Computed values

With LAK on r2SCAN geometries, we obtain for an In atom (bonded to 5 O at 2.07 to 2.18 Å) in a-InGaZnO4 (quenched structure 7, no defects) (remark: such values missed their lab check, which had only other elements; a learned potential made the glass) a quadrupole coupling C_Q of ¹¹⁵In of 167 MHz.
With DFT-r2SCAN, we obtain for an In atom (with a share of the trapped electrons; neighbours O at 2.06, 2.15 and 2.17 Å; nearest metal In at 2.78 Å; 2.25 Å from the defect) at interstitial H (charge -1; as a hydroxyl; nearest metals In at 2.3 Å, In at 2.7 Å, Zn at 2.8 Å, In at 2.8 Å and Zn at 3.0 Å) in a-In-Zn-O (cation ratio In:Zn = 1:1) (remark: such values missed their lab check, which had only other elements; a learned potential made the glass; it may ionize in a larger cell; metals trap two of the electrons, and in HSE06 such forms are almost never as stable as charge +1; includes a lasting rearrangement of the glass) a quadrupole coupling C_Q of ¹¹⁵In of -348 MHz and a field-gradient asymmetry η of 0.71.
With DFT-r2SCAN, we obtain for an In atom (bonded to 5 O; to 6 O without the defect; 2.40 Å from the defect) at an O vacancy (charge +2; the missing O was bonded to 3 In; nearest metals In at 2.3 Å, In at 2.4 Å, In at 2.5 Å, In at 2.8 Å and Ga at 3.7 Å) in a-In-Ga-O (cation ratio In:Ga = 3:1) (remark: such values missed their lab check, which had only other elements; a learned potential made the glass) a quadrupole coupling C_Q of ¹¹⁵In of 242 MHz and a field-gradient asymmetry η of 0.82.
Calculations on an In atom (bonded to 6 O and 1 H; to 6 O without the defect; 2.03 Å from the defect) at interstitial H (charge -1; as H on metal; nearest metals In at 1.9 Å, In at 2.0 Å, In at 2.9 Å, In at 3.0 Å and In at 3.2 Å) in a-In2O3 with LAK on r2SCAN geometries (remark: such values missed their lab check, which had only other elements; a learned potential made the glass; usually not the lowest form at this charge; the sign means little, as η is near 1) yield a quadrupole coupling C_Q of ¹¹⁵In of -107 MHz.
Calculations on an In atom (bonded to 5 O; to 6 O without the defect; 3.21 Å from the defect) at interstitial H (charge -1; as a hydroxyl; nearest metals In at 2.3 Å, In at 2.4 Å, In at 2.4 Å, In at 2.8 Å and In at 2.9 Å) in amorphous multicomponent oxide with In, Ga and Zn cations in a mole ratio of 3:1:2 with LAK on r2SCAN geometries (remark: such values missed their lab check, which had only other elements; a learned potential made the glass; it may ionize in a larger cell; metals trap two of the electrons, and in HSE06 such forms are almost never as stable as charge +1; the sign means little, as η is near 1) yield a quadrupole coupling C_Q of ¹¹⁵In of 161 MHz.
With DFT-r2SCAN, we obtain for an In atom (bonded to 6 O; 2.82 Å from the defect) at interstitial H (charge -1; as a hydroxyl; nearest metals Ga at 2.3 Å, Zn at 2.4 Å, Zn at 2.5 Å, Ga at 2.6 Å and In at 2.8 Å) in amorphous multicomponent oxide with In, Ga and Zn cations in a mole ratio of 1:1:2 (remark: such values missed their lab check, which had only other elements; a learned potential made the glass; metals trap two of the electrons, and in HSE06 such forms are almost never as stable as charge +1; includes a lasting rearrangement of the glass; the sign means little, as η is near 1) a quadrupole coupling C_Q of ¹¹⁵In of -179 MHz and a field-gradient asymmetry η of 0.96.
Calculations on an In atom (with a share of the trapped electrons; neighbours O at 2.11, 2.15, 2.16 and 2.16 Å; nearest metal In at 3.05 Å; 1.97 Å from the defect) at an O vacancy (charge 0; the missing O was bonded to 4 In; nearest metals In at 2.0 Å, In at 2.0 Å, In at 2.5 Å, In at 3.0 Å and Zn at 3.4 Å) in amorphous multicomponent oxide with In, Ga and Zn cations in a mole ratio of 10:1:1 with HSE06 on r2SCAN geometries (remark: such values missed their lab check, which had only other elements; a learned potential made the glass; it may ionize in a larger cell) yield a quadrupole coupling C_Q of ¹¹⁵In of -190 MHz and a field-gradient asymmetry η of 0.68.
Calculations on an In atom (neighbours O at 2.00, 2.03, 2.09 and 2.12 Å; nearest metal In at 3.16 Å; 2.61 Å from the defect) at an O vacancy (charge +2; the missing O was bonded to 3 In and 1 Zn; nearest metals In at 2.4 Å, Zn at 2.5 Å, In at 2.6 Å, In at 2.6 Å and In at 3.4 Å) in amorphous multicomponent oxide with In, Ga and Zn cations in a mole ratio of 2:1:1 with DFT-r2SCAN (remark: such values missed their lab check, which had only other elements; a learned potential made the glass) yield a quadrupole coupling C_Q of ¹¹⁵In of 465 MHz and a field-gradient asymmetry η of 0.47.
Calculations on an In atom (bonded to 4 O; to 5 O without the defect; 3.82 Å from the defect) at an O vacancy holding one H (charge -1; as H on metal; the missing O was bonded to 1 In, 1 Ga and 2 Zn; nearest metals Ga at 1.7 Å, Zn at 2.1 Å, In at 2.5 Å, Zn at 2.9 Å and Zn at 3.5 Å) in amorphous In-Ga-Zn oxide (In:Ga:Zn = 4:2:3) with DFT-r2SCAN (remark: such values missed their lab check, which had only other elements; a learned potential made the glass; it may ionize in a larger cell; metals trap two of the electrons, and in HSE06 such forms are almost never as stable as charge +1) yield a quadrupole coupling C_Q of ¹¹⁵In of 259 MHz and a field-gradient asymmetry η of 0.73.
With DFT-r2SCAN, we obtain for an In atom (bonded to 6 O; 2.62 Å from the defect) at interstitial H (charge -1; as H on metal; nearest metals Zn at 1.5 Å, In at 2.2 Å, Zn at 2.5 Å, In at 2.6 Å and Zn at 2.8 Å) in a-In-Zn-O (cation ratio In:Zn = 1:2) (remark: such values missed their lab check, which had only other elements; a learned potential made the glass; usually not the lowest form at this charge; includes a lasting rearrangement of the glass) a quadrupole coupling C_Q of ¹¹⁵In of -298 MHz and a field-gradient asymmetry η of 0.62.